DFT results

Compound & Space group & Theory & Result \\
\hline
Pt6 Sc1 Y1 & P4/mmm & r2SCAN & mean Bader basin volume (Y) 12.1 Å³; mean Bader basin volume (Sc) 9.2 Å³; mean Bader basin volume (Pt) 18.4 Å³ \\
Mn2 O7 Y2 & Fd-3m & r²SCAN+U & mean Bader basin volume (Y) 11.8 Å³; mean Bader basin volume (Mn) 6.8 Å³; mean Bader basin volume (O) 12.1 Å³ \\
C1 I3 Li1 N2 Sr2 & Fd-3m & r2SCAN & mean Bader basin volume (Li) 4.0 Å³; mean Bader basin volume (Sr) 19.3 Å³; mean Bader basin volume (C) 6.5 Å³; mean Bader basin volume (N) 18.0 Å³; mean Bader basin volume (I) 46.6 Å³ \\
Ag8Al3 & C2/m & r2SCAN & mean Bader basin volume (Ag) 18.4 Å³; mean Bader basin volume (Al) 11.7 Å³ \\
Pd2 Sc1 Zr1 & Fm-3m & r2SCAN & mean Bader basin volume (Sc) 10.8 Å³; mean Bader basin volume (Zr) 14.6 Å³; mean Bader basin volume (Pd) 23.8 Å³ \\
Cu1 La1 Sn2 & Cmcm & r2SCAN & mean Bader basin volume (La) 24.6 Å³; mean Bader basin volume (Cu) 16.8 Å³; mean Bader basin volume (Sn) 28.2 Å³ \\
Ag1 Fe2 Pt3 & P4/mmm & r2SCAN & mean Bader basin volume (Fe) 9.8 Å³; mean Bader basin volume (Pt) 17.9 Å³; mean Bader basin volume (Ag) 14.9 Å³ \\
C14H11Br2Cu2N5 & P-1 & r²SCAN+rVV10 & mean Bader basin volume (Cu) 14.1 Å³; mean Bader basin volume (C) 9.5 Å³; mean Bader basin volume (N) 13.8 Å³; mean Bader basin volume (H) 5.6 Å³; mean Bader basin volume (Br) 34.9 Å³ \\
Li2 Pb3 S6 U1 & C2/m & r2SCAN & mean Bader basin volume (Li) 4.3 Å³; mean Bader basin volume (Pb) 24.1 Å³; mean Bader basin volume (U) 19.7 Å³; mean Bader basin volume (S) 31.0 Å³ \\
Ba11 S26 Ta6 & P1 & r²SCAN+rVV10 & mean Bader basin volume (Ba) 26.8 Å³; mean Bader basin volume (Ta) 11.8 Å³; mean Bader basin volume (S) 29.0 Å³ \\
Pd5 Pt1 & Cmmm & r2SCAN & mean Bader basin volume (Pd) 14.6 Å³; mean Bader basin volume (Pt) 16.9 Å³ \\
Al2 B28 Ga1 & P1 & r2SCAN & mean Bader basin volume (Ga) 12.9 Å³; mean Bader basin volume (Al) 4.2 Å³; mean Bader basin volume (B) 8.0 Å³ \\
Ag2 Ga1 Zn9 & P4/mmm & r2SCAN & mean Bader basin volume (Ag) 17.9 Å³; mean Bader basin volume (Zn) 14.1 Å³; mean Bader basin volume (Ga) 16.4 Å³ \\
Cl6 Cu2 Mn1 Na1 & C2/c & r²SCAN+U & mean Bader basin volume (Na) 8.9 Å³; mean Bader basin volume (Cu) 13.9 Å³; mean Bader basin volume (Mn) 11.3 Å³; mean Bader basin volume (Cl) 29.1 Å³ \\
Cl8 Pa1 Rb1 Tl2 & P2/m & r²SCAN+rVV10 & mean Bader basin volume (Rb) 29.4 Å³; mean Bader basin volume (Tl) 33.0 Å³; mean Bader basin volume (Pa) 17.7 Å³; mean Bader basin volume (Cl) 33.0 Å³ \\
Cl1 F6 Na3 Sn2 & R-3c & r2SCAN & mean Bader basin volume (Na) 8.2 Å³; mean Bader basin volume (Sn) 25.2 Å³; mean Bader basin volume (Cl) 32.3 Å³; mean Bader basin volume (F) 16.0 Å³ \\